formula	space group	theory	remark	total energy with respect to the Pmm2 structure [meV/atom]
ordered SnS$_{0.5}$Se$_{0.5}$	P4/mmm	rSCAN	doubtful: it includes the strain energy of another functional's geometry	4.81